Calculated properties

## Ba2AuIn4Ge3 (#115)
r2SCAN results
reflectance at a wavelength of 450 nm: 57 %
reflectance at a wavelength of 550 nm: 57 %
reflectance at a wavelength of 633 nm: 56 %
reflectance at a wavelength of 650 nm: 56 %

## La7Al (#225)
r2SCAN results
reflectance at a wavelength of 450 nm: 72 %
reflectance at a wavelength of 550 nm: 76 %
reflectance at a wavelength of 633 nm: 73 %
reflectance at a wavelength of 650 nm: 72 %

## Mg2Cu3 (#64)
r2SCAN results
reflectance at a wavelength of 450 nm: 64 %
reflectance at a wavelength of 550 nm: 79 %
reflectance at a wavelength of 633 nm: 85 %
reflectance at a wavelength of 650 nm: 85 %

## Sr3Au4Ge4 (#71)
r2SCAN results
reflectance at a wavelength of 450 nm: 41 %
reflectance at a wavelength of 550 nm: 49 %
reflectance at a wavelength of 633 nm: 47 %
reflectance at a wavelength of 650 nm: 48 %

## NaCl-type HoP
r2SCAN results
reflectance at a wavelength of 450 nm: 33 %
reflectance at a wavelength of 550 nm: 34 %
reflectance at a wavelength of 633 nm: 37 %
reflectance at a wavelength of 650 nm: 37 %

## CaAu2Al3 (#12)
r2SCAN results
reflectance at a wavelength of 450 nm: 46 %
reflectance at a wavelength of 550 nm: 53 %
reflectance at a wavelength of 633 nm: 64 %
reflectance at a wavelength of 650 nm: 65 %

## Co2SeS3 (#164)
r²SCAN+rVV10 results
reflectance at a wavelength of 450 nm: 48 %
reflectance at a wavelength of 550 nm: 49 %
reflectance at a wavelength of 633 nm: 49 %
reflectance at a wavelength of 650 nm: 48 %

## Au2Ge3 (#194)
r2SCAN results
reflectance at a wavelength of 450 nm: 70 %
reflectance at a wavelength of 550 nm: 74 %
reflectance at a wavelength of 633 nm: 75 %
reflectance at a wavelength of 650 nm: 74 %

## Ta4Nb5Ru (#123)
r2SCAN results
reflectance at a wavelength of 450 nm: 52 %
reflectance at a wavelength of 550 nm: 56 %
reflectance at a wavelength of 633 nm: 63 %
reflectance at a wavelength of 650 nm: 64 %

## Y2Cu2Ga (#71)
r2SCAN results
reflectance at a wavelength of 450 nm: 44 %
reflectance at a wavelength of 550 nm: 62 %
reflectance at a wavelength of 633 nm: 64 %
reflectance at a wavelength of 650 nm: 65 %

## ScMnRhPt (F-43m)
r2SCAN results
reflectance at a wavelength of 450 nm: 38 %
reflectance at a wavelength of 550 nm: 46 %
reflectance at a wavelength of 633 nm: 55 %
reflectance at a wavelength of 650 nm: 57 %

## Sc4AgAu5 (#123)
r2SCAN results
reflectance at a wavelength of 450 nm: 34 %
reflectance at a wavelength of 550 nm: 44 %
reflectance at a wavelength of 633 nm: 50 %
reflectance at a wavelength of 650 nm: 50 %

## Ca2Cu4InSn3 (#115)
r2SCAN results
reflectance at a wavelength of 450 nm: 43 %
reflectance at a wavelength of 550 nm: 53 %
reflectance at a wavelength of 633 nm: 60 %
reflectance at a wavelength of 650 nm: 59 %

## CrNiRh2 (#47)
r2SCAN results
reflectance at a wavelength of 450 nm: 64 %
reflectance at a wavelength of 550 nm: 68 %
reflectance at a wavelength of 633 nm: 70 %
reflectance at a wavelength of 650 nm: 71 %

## NbTcSi (#189)
r2SCAN results
reflectance at a wavelength of 450 nm: 58 %
reflectance at a wavelength of 550 nm: 58 %
reflectance at a wavelength of 633 nm: 56 %
reflectance at a wavelength of 650 nm: 55 %

## Cu2AuIn4 (#166)
r2SCAN results
reflectance at a wavelength of 450 nm: 81 %
reflectance at a wavelength of 550 nm: 77 %
reflectance at a wavelength of 633 nm: 76 %
reflectance at a wavelength of 650 nm: 77 %

## Sc4HfRu5 (P4/mmm)
r2SCAN results
reflectance at a wavelength of 450 nm: 40 %
reflectance at a wavelength of 550 nm: 44 %
reflectance at a wavelength of 633 nm: 38 %
reflectance at a wavelength of 650 nm: 37 %

## Y2Pd6Ge (#164)
r2SCAN results
reflectance at a wavelength of 450 nm: 51 %
reflectance at a wavelength of 550 nm: 54 %
reflectance at a wavelength of 633 nm: 57 %
reflectance at a wavelength of 650 nm: 57 %

## PtAuSn2 (#59)
r2SCAN results
reflectance at a wavelength of 450 nm: 55 %
reflectance at a wavelength of 550 nm: 60 %
reflectance at a wavelength of 633 nm: 61 %
reflectance at a wavelength of 650 nm: 62 %

## MnCo2Zn2 (#166)
r2SCAN results
reflectance at a wavelength of 450 nm: 52 %
reflectance at a wavelength of 550 nm: 49 %
reflectance at a wavelength of 633 nm: 47 %
reflectance at a wavelength of 650 nm: 47 %

## Au2ZnSb (#12)
r2SCAN results
reflectance at a wavelength of 450 nm: 72 %
reflectance at a wavelength of 550 nm: 77 %
reflectance at a wavelength of 633 nm: 78 %
reflectance at a wavelength of 650 nm: 79 %

## La2RhZn (#11)
r2SCAN results
reflectance at a wavelength of 450 nm: 50 %
reflectance at a wavelength of 550 nm: 49 %
reflectance at a wavelength of 633 nm: 54 %
reflectance at a wavelength of 650 nm: 55 %

## Zn3Ga2Al3 (#63)
r2SCAN results
reflectance at a wavelength of 450 nm: 85 %
reflectance at a wavelength of 550 nm: 84 %
reflectance at a wavelength of 633 nm: 80 %
reflectance at a wavelength of 650 nm: 80 %

## Ca3Pt9B2As (#164)
r2SCAN results
reflectance at a wavelength of 450 nm: 52 %
reflectance at a wavelength of 550 nm: 63 %
reflectance at a wavelength of 633 nm: 59 %
reflectance at a wavelength of 650 nm: 59 %

## SrHf2Pt2 (#139)
r2SCAN results
reflectance at a wavelength of 450 nm: 42 %
reflectance at a wavelength of 550 nm: 38 %
reflectance at a wavelength of 633 nm: 43 %
reflectance at a wavelength of 650 nm: 45 %

## Y4N3S (#194)
r2SCAN results
reflectance at a wavelength of 450 nm: 18 %
reflectance at a wavelength of 550 nm: 8 %
reflectance at a wavelength of 633 nm: 21 %
reflectance at a wavelength of 650 nm: 29 %

## Ta4WMo3 (Pmmm)
r2SCAN results
reflectance at a wavelength of 450 nm: 49 %
reflectance at a wavelength of 550 nm: 49 %
reflectance at a wavelength of 633 nm: 54 %
reflectance at a wavelength of 650 nm: 55 %

## HfNbV4 (#216)
r2SCAN results
reflectance at a wavelength of 450 nm: 64 %
reflectance at a wavelength of 550 nm: 65 %
reflectance at a wavelength of 633 nm: 63 %
reflectance at a wavelength of 650 nm: 62 %

## CrMn2Fe (#123)
r2SCAN results
reflectance at a wavelength of 450 nm: 55 %
reflectance at a wavelength of 550 nm: 53 %
reflectance at a wavelength of 633 nm: 50 %
reflectance at a wavelength of 650 nm: 50 %

## Nb12PtAu3 (#47)
r2SCAN results
reflectance at a wavelength of 450 nm: 65 %
reflectance at a wavelength of 550 nm: 65 %
reflectance at a wavelength of 633 nm: 65 %
reflectance at a wavelength of 650 nm: 65 %

## LaMg3Cu (#11)
r2SCAN results
reflectance at a wavelength of 450 nm: 64 %
reflectance at a wavelength of 550 nm: 68 %
reflectance at a wavelength of 633 nm: 69 %
reflectance at a wavelength of 650 nm: 69 %

## Y2RuGe (P21/m)
r2SCAN results
reflectance at a wavelength of 450 nm: 50 %
reflectance at a wavelength of 550 nm: 51 %
reflectance at a wavelength of 633 nm: 54 %
reflectance at a wavelength of 650 nm: 55 %